Calculated properties

With PBEsol on rescaled r²SCAN geometries, we obtain for Cl trapped at a vacancy of Al in Mo3Al (Pm-3n) (remark: not checked against measurements) a log10 of the vacancies per host atom needed to trap half of the Cl (100 °C) of -78.1, a log10 of the vacancies per host atom needed to trap half of the Cl (400 °C) of -44.2 and a log10 of the vacancies per host atom needed to trap half of the Cl (800 °C) of -28.5. Calculations on an adsorbed Si atom on C40 TaSi₂(101̄0) with Si termination (top atoms shifted to the lowest form found in the cut's own cell) with r²SCAN + transition-state theory with r²SCAN vibrations (remark: this method missed its lab check on pure metals' adatoms; its lowest form is Si vacancy plus 2 × Si adatom; a lower path may exist; this form of the face wouldn't be stable in equilibrium) yield a log10 of the defect's own diffusion coefficient in cm²/s at 300 °C (across [010]) of -13.5. Calculations on interstitial nitrogen (Nᵢ) in beta-Si₃N₄ (P6₃/m, No. 176) (charge +2, spin 1/2, about Cs symmetry, nucleus: Si with 4 N at 1.67 to 1.94 Å, 2.68 Å from the atom with the most spin) with r²SCAN on HSE06 geometries yield a net spin on the atom (in its Voronoi cell) of 0.036 electrons. Calculations on a single gas-phase pair of neutral B and Zn atoms (lowest electronic state found, the interaction energy over the bare nuclei's repulsion) with scalar-relativistic r²SCAN (remark: not checked against measurements) yield a screening function (0.1 Å apart) of 0.488, a screening function (0.125 Å apart) of 0.424, a screening function (0.15 Å apart) of 0.369, a screening function (0.2 Å apart) of 0.279, a screening function (0.25 Å apart) of 0.215 and a screening function (0.3 Å apart) of 0.170.